{"formula": "SrHgI2", "sg": "R-3m, #166", "xc": "r2SCAN+rVV10", "electrons per atom (filled shells, Hg 5d)": 10, "band centre from the valence band top (filled shells, Hg 5d) [eV]": -4.12, "electrons per atom (filled shells, I 5p)": 5.7, "band centre from the valence band top (filled shells, I 5p) [eV]": -1.95}
{"formula": "Li2MgSnS4", "sg": "I-4, #82", "xc": "r²SCAN", "electrons per atom (filled shells, Sn 5s)": 1.1, "band centre from the valence band top (filled shells, Sn 5s) [eV]": -7.59, "electrons per atom (filled shells, Sn 5p)": 2.0, "electrons per atom (filled shells, S 3p)": 5.0, "band centre from the valence band top (filled shells, S 3p) [eV]": -1.37}